Calculated properties

| Crystal | System | Method | Remark | Most-stable-site segregation energy, bulk RuAl same-site reference, negative when bound [eV] |
|---|---|---|---|---|
| Σ5 (310)[001] symmetric tilt GB in CsCl-type RuAl with Mn on Ru sites | 1.18 solute atoms per nm² | DFT (r2SCAN) | not checked against measurements | -0.40 |